P2Se5 in P-1, no spin; r2SCAN meta-GGA; theoretical VBM–CBM gap 1.84 eV
Ca₂In₂O₅ in Pnma; r2SCAN meta-GGA; compression modulus 109 GPa
Cu₂ZnNiO₅ in P2/m; r2SCAN+U (remark: the magnetic order is undecided); magnetic moment per atom 0.00 μB/atom
Co₂PtGe in I-4m2; r2SCAN meta-GGA; magnetic moment per atom 0.68 μB/atom
Sc₂Mn₃Si in C2; r2SCAN meta-GGA; magnetic moment per atom 0.00 μB/atom
Mn₃GaH in P4mm; r2SCAN meta-GGA; magnetic moment per atom 0.00 μB/atom
LiHfNiAl in F-43m, (210) surface, NSP calculation; r2SCAN meta-GGA; surface energy 2.05 J/m2
Fe3Al2Ge in P63/mmc; r2SCAN meta-GGA; magnetic moment per atom 0.00 μB/atom
NaPb₂O₄ in R-3m; r2SCAN meta-GGA; cell volume per atom 16.4 Å³ per atom
TiMo₄Ga₂ in P2/c; r2SCAN meta-GGA; mass density 8.80 g/cm³; signed distance to the hull of all other phases (positive above) 57 meV atom⁻¹; energy of cohesion 4.92 eV per atom; D(E_F) 0.43 per eV per atom
SrMo2O5 in C2/m; r2SCAN meta-GGA; magnetic moment per atom 0.00 μB/atom
NbFeC in P4/nmm, double counting: fixed, bands: pbesol, kelvin: 600; PBEsol+DMFT at 600 K with a fixed double counting, paramagnetic; paramagnetic DMFT band gap 0.0 eV; DMFT long-time local moment along one axis in the paramagnetic state, maximum over sites 1.85 Bohr magnetons; largest instantaneous local magnetic moment along one axis from DMFT 2.39 Bohr magnetons
Nb₃W₃Mn₇ in R3m, (10-11) surface; r2SCAN meta-GGA; surface energy 2.62 J/m2
Cu₂TiO₄ in I4/mmm; r2SCAN meta-GGA; enthalpy of formation -1.49 eV per atom
Ni₃Mn₉O₁₆ in P1; r2SCAN+U; shear modulus 55 GPa; elastic modulus (E) 149 GPa
GaAlO₃ in R-3; r2SCAN meta-GGA; mass density 5.30 g/cm³; energy of cohesion 5.68 eV per atom